Formula  Theory  Remark  Log10 of the forward rate constant in s⁻¹ (200 °C, per site at unit coverages)  Log10 of the forward rate constant in s⁻¹ (300 °C, per site at unit coverages)  Log10 of the forward rate constant in s⁻¹ (400 °C, per site at unit coverages)  Log10 of the backward rate constant in s⁻¹ (300 °C, per site at unit coverages)
CH3CH2OH* + Cl* → CH3CH2O* + HCl* on Ru(0001)  harmonic transition-state theory on optB88-vdW//rev-vdW-DF2  the same calculation in rev-vdW-DF2 missed its lab check on barriers  -3.3  -0.3  1.9  8.5